DFT results

ωB97X-D3(BJ) predicts that gaseous Cr(CO)2⁻ (quartet, anion of: dicarbonylchromium) (remark: a ground state's spin is unsure) has a centre-to-ligand Cr–C distance of 1.993 Å and a C–Cr–C interatomic angle of 180 degrees.
ωB97X-D3(BJ) predicts that gaseous Cr(CO)6 (name: hexacarbonylchromium) has a centre-to-ligand Cr–C distance of 1.910 Å, a smallest carbon–chromium–carbon angle of 90 degrees and a widest C–Cr–C angle of 180 degrees.
ωB97X-D3(BJ) predicts that gaseous Cr(CO)6⁺ (doublet, cation of: hexacarbonylchromium) has a centre-to-ligand Cr–C distance of 1.995 Å, a smallest carbon–chromium–carbon angle of 87 degrees and a widest C–Cr–C angle of 180 degrees.